InAl3C3 [P-6m2], +1.5% uniaxial strain along [1-100] | PBE | DOS near EF (about ±0.2 eV): 0.259 states/eV per atom | E(ε) − E(0): 1.358 meV atom⁻¹ | uniaxial tensile stress (negative in compression): 2.220 GPa
Pt3PdGe4 [Pm], +2% strain applied along the [010] axis | LAK | DOS near EF (about ±0.2 eV): 0.238 states/eV per atom
Ti2Nb2CN3 [Pmmm], +1% strain applied along the [010] axis | r2SCAN | DOS near EF (about ±0.2 eV): 0.387 states/eV per atom
fluorite-type Al2Cu [Fm-3m], under an applied pressure of 5 GPa | WC | DOS near EF (about ±0.2 eV): 0.275 states/eV per atom | average vF: 11.47 10⁵ m/s
CoCuGaSb [Pmc21], (001) in-plane biaxial strain of +1% | PW91 | DOS near EF (about ±0.2 eV): 0.348 states/eV per atom
rock-salt ZrN [Fm-3m], +1.5% strain applied along the [001] axis | PBEsol | DOS near EF (about ±0.2 eV): 0.333 states/eV per atom | average vF: 10.11 10⁵ m/s | E(ε) − E(0): 4.152 meV atom⁻¹ | uniaxial tensile stress (negative in compression): 7.487 GPa
ReTe2, 2D form | PBEsol | DOS near EF (about ±0.2 eV): 0.759 states/eV per atom
HfMoN2 [P-6m2], (0001) in-plane biaxial strain of +1.5% | r2SCAN | DOS near EF (about ±0.2 eV): 0.582 states/eV per atom | average vF: 3.041 10⁵ m/s
ScCo3B2 [P6/mmm] | LDA | DOS near EF (about ±0.2 eV): 0.550 states/eV per atom
HfTa3C4 [Pm-3m], under an applied pressure of 2.5 GPa | r2SCAN (remark: doubtful) | DOS near EF (about ±0.2 eV): 0.266 states/eV per atom
Hf2ZrVN4 [Pmm2], at the lattice parameters of Hf2ZrTiN4 | PBE | DOS near EF (about ±0.2 eV): 0.464 states/eV per atom
Ga2Ir [P4/mmm] | rSCAN | DOS near EF (about ±0.2 eV): 0.386 states/eV per atom
BaHfFe2Si2 [P4mm] | r²SCAN+rVV10 | DOS near EF (about ±0.2 eV): 0.670 states/eV per atom
h-TiAl2, +1.5% strain applied along the [001] axis | r2SCAN | DOS near EF (about ±0.2 eV): 0.398 states/eV per atom
D022 NbAl3 [I4/mmm], +1.2% uniaxial strain along [001] | PBEsol | DOS near EF (about ±0.2 eV): 0.137 states/eV per atom | E(ε) − E(0): 1.765 meV atom⁻¹ | uniaxial tensile stress (negative in compression): 3.180 GPa
famatinite Cu3SbS4 [I-42m], +1% biaxial strain in the (001) plane | LDA | DOS near EF (about ±0.2 eV): 0.217 states/eV per atom